crystal & space group & system & functional & result \\
\hline
orthorhombic MgCdZnO$_{3}$ & Imm2 & -1.5% uniaxial strain parallel to [100] & PBE & calculated band-gap energy 0.73 eV \\
rhombohedral B$_{5}$P$_{3}$As$_{2}$ & R3m & -3% uniaxial strain parallel to [0001] & GFN1-xTB (tight binding) & calculated band-gap energy 1.49 eV \\
tetragonal Mn$_{4}$YSi$_{4}$ & P4$_{2}$/n, tetragonal & - & PBE & volume 14.6 Å3/atom \\
HfWCoSi2 & I-4m2 & -1.5% biaxial strain in the (001) plane & PBEsol & DOS within ~0.2 eV of E$_{F}$ 0.818 states/eV per atom; spin polarization near the Fermi level -33.89 %; largest local magnetic moment (spin contribution) 0.847 μB; strain energy E$_{s}$ 5.006 meV per atom; ⟨σ$_{∥}$⟩ (tension positive) -3.837 GPa \\